DFT results

MoAu4 (C2/m, no. 12) was studied in rMS-RPBEl, where its electronic DOS in a window of about ±0.4 eV centered on the Fermi energy equals 0.668 states/eV per atom and its maximum atom-resolved spin moment equals 1.708 Bohr magnetons.

HfSnTe4 (P-3m1, no. 164) (at p = 2 GPa) was studied in HSE12, where its electronic DOS in a window of about ±0.4 eV centered on the Fermi energy equals 0.147 states/eV per atom.

Within DFT-PBEsol, HfTiCr4 (Pmma, no. 51) ([100] axis strained by -4.5%, remaining dimensions unchanged) is found to have an electronic DOS in a window of about ±0.4 eV centered on the Fermi energy of 0.681 states/eV per atom, a strain-induced change in total energy of 28.04 meV atom⁻¹ and a tension-positive uniaxial stress of -15.13 GPa.

NiGe2 (Cmce, no. 64) was studied in rSCAN, where its electronic DOS in a window of about ±0.4 eV centered on the Fermi energy equals 0.354 states/eV per atom.